At the DFT-r2SCAN level, NbRhCo4 (F-43m) shows a D_calc of 9.646 g/cm³, a ⟨dNN⟩ of 2.493 angstrom, a cell length a of 6.673 angstrom and an average distance from Co to its 6 nearest neighbors of 2.359 angstrom.